Calculated properties

[r2SCAN] PuNi3-type ThFe3: DOS(E_F) = 0.91 per eV per atom
[r2SCAN] VW7 (#166): DOS(E_F) = 0.38 per eV per atom
[r2SCAN] Pd3Zn2In2 (C2/m): DOS(E_F) = 0.32 per eV per atom
[r2SCAN] Y2Cu3Zn (#69): DOS(E_F) = 0.72 per eV per atom